| Formula | Functional | Distance to the nearest V atom at the step's foot [Å] | qB at the foot of the step [e] | Absolute value of the Hirshfeld magnetic moment at the step's foot [μB] |
|---|---|---|---|---|
| stepped V(110) surface with a single Zr adatom at a close-packed step | DFT (PBEsol) | 2.50 | 0.41 | 0.00 |